DFT results

r2SCAN meta-GGA gives the (011) face of orthorhombic strontium selenite (SrSeO3) [Pnma, #62] (outermost layer O, subsurface Sr) an outer atoms move out from slab middle (O) of -0.07 Å.